Y2PdCu3Ga4 in C222 | PBEsol | density of states within about 0.4 eV of the Fermi energy 0.500 states/eV per atom
monoclinic Si<sub>5</sub>Ge<sub>2</sub>CSn<sub>2</sub> in Cm | r²SCAN | average distance d<sub>avg</sub> from Ge to the 4 nearest atoms 2.491 Å | average distance d<sub>avg</sub> from C to the 4 nearest atoms 2.117 Å